Simulation summary

Crystal & Space group & Theory & Fermi-level density of states [per eV per atom] \\
\hline
Rh$_2$SbAs & Pmc2$_1$ & r2SCAN & 0.41 \\